Computed values

Q: What does r²SCAN give for Ga3Pt2Zn [Pmc2_1]?
A: The unscreened free-electron (Drude) plasma energy is 4.99 eV, the lowest unscreened intraband plasma energy over electric-field directions is 3.93 eV, the energy of the lowest-lying plasmon is 16.92 eV, the solar absorptivity of the opaque material is 42 %, the luminous transmittance of a 10 nm thick film is 21 % and the spectral width of the hyperbolic regime is 0.00 eV.

Q: What does r²SCAN give for N8ScZr6 [Fm-3m]?
A: The unscreened free-electron (Drude) plasma energy is 5.44 eV, the energy of the lowest-lying plasmon is 1.77 eV, the extent of the optically clear region above the plasmon energy is 0.00 eV, the solar absorptivity of the opaque material is 46 %, the luminous transmittance of a 10 nm thick film is 78 % and the average interband contribution to Im(ε) in the 800–2500 nm range is 0.24.